{"compound": "NbW2MoSe8", "space_group": "P-6m2", "method": "rVV10", "energy of formation [eV per atom]": -0.6}
{"compound": "monoclinic tungsten molybdenum telluride WMo₃Te₈", "space_group": "Pm", "method": "DFT-LDA", "energy of formation [eV per atom]": -0.2}